DFT results

Crystal & Space group & Method & Net magnetic moment [μB/atom] \\
\hline
monoclinic CClY & C2/m & r²SCAN+rVV10 & 0.00 \\
tetragonal Os$_{2}$ScSi$_{2}$ & I4/mmm & r²SCAN+rVV10 & 0.00 \\
tetragonal Ga$_{2}$Se$_{4}$Sr & P4/nbm & DFT-r2SCAN & 0.00 \\
tetragonal SeTa$_{2}$ & P4/nmm & DFT-r2SCAN & 0.00 \\
orthorhombic InMgSn$_{4}$ & Pmmm & DFT-r2SCAN & 0.00 \\
cubic Li$_{7}$Si$_{2}$ & Fm-3m & DFT-r2SCAN & 0.09 \\
monoclinic O$_{7}$Si$_{2}$Tl$_{2}$ & C2/m & DFT-HSE06 & 0.00 \\
cristobalite-like BO$_{4}$P & - & DFT-HSE06 & 0.00 \\
tetragonal Cd$_{2}$Si$_{2}$Sr & I4/mmm & DFT-r2SCAN & 0.00 \\
cubic AlBMg & F-43m & DFT-r2SCAN & 0.00 \\
tetragonal C$_{4}$O$_{4}$Pb & P4/mmm & DFT-r2SCAN & 0.00 \\
monoclinic Ag$_{2}$Bi$_{2}$CaSr & P2$_{1}$/m & DFT-PBEsol & 0.00 \\
hexagonal P$_{3}$RaW$_{3}$ & P6$_{3}$/m & DFT-r2SCAN & 0.00 \\
hexagonal C$_{2}$ScW & P6$_{3}$/mmc & DFT-PBEsol & 0.00 \\
orthorhombic AlBa$_{2}$Si$_{3}$ & Imm2 & optB86b-vdW & 0.00 \\
CsB2C4 & P-62m & DFT-r2SCAN & 0.00 \\
tetragonal LaLiO$_{2}$ & P4/mmm & r²SCAN+U & 0.00 \\
tetragonal F$_{2}$HNa$_{2}$Rb & I-4m2 & DFT-r2SCAN & 0.00 \\
half-Heusler MgPdSb & - & DFT-r2SCAN & 0.00 \\
La2O2(CN2) & Cmce & DFT-r2SCAN & 0.00 \\
rhombohedral AuS$_{2}$Sc & R-3m & DFT-r2SCAN & 0.00 \\
farringtonite Mg$_{3}$O$_{8}$P$_{2}$ & P2$_{1}$/c & DFT-r2SCAN & 0.00 \\
orthorhombic KSbTe$_{2}$ & Fdd2 & r²SCAN+rVV10 & 0.00 \\
orthorhombic Ag$_{2}$Te & Cmcm & DFT-HSE06 & 0.00 \\
YMgSn & Pnma & DFT-r2SCAN & 0.19 \\
Hg2(CN)Cl & P4mm & r²SCAN+rVV10 & 0.00 \\
monoclinic Hg$_{2}$O$_{12}$S$_{3}$Zn$_{2}$ & C2/c & r²SCAN+rVV10 & 0.00 \\
tetragonal BF$_{4}$Na & I4$_{1}$/a & DFT-r2SCAN & 0.00 \\
monoclinic Br$_{9}$K$_{2}$Ta$_{3}$ & C2/m & r²SCAN+rVV10 & 0.00 \\
tetragonal CaPbTe$_{2}$ & P4/mmm & r²SCAN+rVV10 & 0.00 \\
orthorhombic KPS$_{4}$Sr & Pnma & r²SCAN+rVV10 & 0.00 \\
PbSiF6 & R-3m & DFT-r2SCAN & 0.00 \\